Simulation summary

vdW-DF-C09 run on TiZr2S5Se in Cm, (001) plane strained biaxially by -1.5% finished: theoretical bandgap = 0.28 eV
SevenNet-l3i5 (machine-learned potential) run on LaScAl2O6 in R32 finished: atomic volume = 10.5 Å³/atom
HSE06 run on Zn7HgSe7Te in P3m1, uniaxial [0001] strain of +2%, laterally clamped finished: mean nearest-neighbour distance = 2.516 angstrom, shortest Zn–X distance (X in the first shell) = 2.489 angstrom, maximum distance from Zn to its first-shell neighbors = 2.689 angstrom
r2SCAN run on Hf4CrC2N3 in I4mm (remark: not the ground state) finished: theoretical bandgap = 0.00 eV
r2SCAN run on copper cadmium tin sulfide in Ama2 finished: atomic volume = 21.4 Å³/atom
r2SCAN run on TaNbAu6Zn4 in P4/mmm, at 15 GPa finished: ΔV/V = -7.624 %
PET-OMat-S (machine-learned potential) run on ordered Ta0.2Nb0.8Mo in P4/mmm finished: Hill shear modulus = 56.50 GPa, Young's modulus (Voigt–Reuss–Hill average) = 155.8 GPa, elastic stiffness constant C11 = 338.3 GPa, elastic stiffness constant C12 = 150.8 GPa, elastic stiffness constant C13 = 150.9 GPa, elastic stiffness constant C33 = 339.3 GPa
PBEsol run on Cd4ZnHgSe5Te in Cm, uniaxial [001] strain of +3% finished: strain energy = 3.021 meV per atom, applied uniaxial stress (σ > 0 for tension) = 1.223 GPa
HSE06 run on LuZrSbO6 in P312 finished: theoretical direct gap Eg,dir = 4.806 eV
AM05 run on TiMo2SiN2 in P4mm finished: electronic density of states near the Fermi level (within about 0.2 eV) = 0.894 states/eV per atom
mBEEF run on SnGeSeTe in R3m, (10-10) plane strained biaxially by -1% finished: atomic volume = 26.9 Å³/atom
r2SCAN run on CaAuGa6 in P4/mmm (remark: doubtful: the k-mesh, or the interpolation on it, may be too coarse) finished: electronic density of states near the Fermi level (within about 0.2 eV) = 0.277 states/eV per atom
r2SCAN run on Ti3Ni4 in R-3, external pressure of 3 GPa finished: electronic density of states near the Fermi level (within about 0.4 eV) = 0.774 states/eV per atom
PBEsol+DMFT run on V2NiRh in Cmcm finished: largest screened d-shell local moment in the paramagnetic phase = 0.445 Bohr magnetons, largest instantaneous d-shell magnetic moment = 1.934 Bohr magnetons, mass enhancement m*/m = 1.464
LDA run on Cs2InBiI6 in Fm-3m, (111) plane strained biaxially by +1.5% finished: strain energy = 1.094 meV per atom, average in-plane stress (tensile positive) = 0.254 GPa
PET-OMAD-S (machine-learned potential) run on TiW2Al6 in C222, external pressure of 3 GPa finished: atomic volume = 15.1 Å³/atom